Q: What does r²SCAN give for hafnium silicide (Hf5Si4) in P6_3/mcm, No. 193?
A: The lattice constant a is 8.114 Å and the unit-cell parameter c is 5.553 Å.